r2SCAN predicts that a neutral Al vacancy (site 2 of 3) in Ti3CuAl2 (P2/m) (24-atom cell) has an average outward displacement of the defect's nearest neighbors of 0.000 Å and a maximum host-atom displacement Δr_max of 0.143 Å. PBEsol gives FePd2Ni5 intermetallic (I4/mmm, #139) an a of 3.644 Å, a c of 14.00 Å, a mass density of 10.04 g/cm³, an average nearest-neighbour interatomic distance of 2.473 Å and a smallest interatomic separation of 2.438 Å. HSE06 predicts that a (11-20)-cut slab of NaAcTe2 (sodium actinium telluride) (~9 Å thick ({110} of the parent cubic lattice), outermost Ac replaced by Sb) has a CBM depth below vacuum of 3.8 eV. rev-vdW-DF2 predicts that ZrCrB (zirconium chromium boride) (P4/nmm, #129) has a DOS within ~0.2 eV of EF of 0.642 states/eV per atom. MS-PBEl predicts that the (001) face of aragonite (calcium carbonate) (4.0 Å slab) (remark: doubtful: it includes the strain energy of another functional's geometry) has a surface energy σ of 0.5 J/m^2. In the lab, CaCO3 (R-3c) shows a surface energy of 0.23 J/m² (single crystal, solid-vapour). PBEsol gives the (100) face of Si2CSn (Fmm2, #42) (5.5 Å slab) an ionization potential (IP) of 4.8 eV. PBEsol predicts that Ce incorporated on the Th sublattice (Ce_Th) in Rb2CaThSe4 (rubidium calcium thorium selenide) (P2/m, #10) (1 in every 4 substituted) has an a of 7.386 Å, a unit-cell parameter b of 4.330 Å, a c of 8.221 Å, an average distance from the dopant site to its 6 nearest neighbors of 2.862 Å and a relative change in mean atomic volume of -0.498 %. optB88-vdW gives TaNb4N5 (Cm) a DOS within ~0.4 eV of EF of 0.147 states/eV per atom. N12-SX gives the (10-11) face of Sc6TeO12 (R-3, #148) (11.8 Å slab) an ionization potential (IP) of 7.1 eV. HSE06 predicts that the (100) face of ordered La2S0.5Se2.5 (Immm, #71) (4.3 Å slab) has a calculated energy gap of 3.2 eV. optB86b-vdW predicts that Mn2ReCdGe2 (manganese rhenium cadmium germanide) (Cccm, #66) (remark: doubtful: it includes the strain energy of another functional's geometry) has a mixing energy relative to Mn3CdGe2 and Re3CdGe2 in the P6/mmm structure of 14.15 meV atom⁻¹. HSE06+D3(BJ) gives a sheet of Ga6Se5S (Cm) (2 layers) a calculated Eg (direct) of 2.539 eV.